With rev-vdW-DF2, we obtain for the (100) face of Sc2O3 [C2/m] (22.5 Å thin film) an E_vac − E_CBM of 3.01 eV.
With HSEsol, we obtain for the (11-20) surface of CdHgZnTe3 [P3m1] (9.0 Å film) an E_vac − E_CBM of 3.78 eV.
With PBE+D3, we obtain for a nanosheet of Bi4S3Se3 [C2/m] (2 monolayers) an E_vac − E_CBM of 5.18 eV.
With DFT-PBE, we obtain for the (10-10) face of 6H-ZnS [P6_3mc] (7.8 Å thin film) an E_vac − E_CBM of 4.19 eV. Measurements on ZnS (cubic, F-43m) find an electron affinity of 3.9 eV (298 K).